{"formula": "BaCu2Al9", "sg": "I41/amd", "xc": "r²SCAN", "unscreened plasma energy of free electrons [eV]": 4.48, "least unscreened plasma energy over polarisations [eV]": 3.95, "lowest plasmon [eV]": 13.31, "plasmonic quality −ε1/ε2 at 633 nm": 1.0, "sunlight absorbed by an opaque piece [%]": 22, "daylight through a 10 nm film [%]": 15}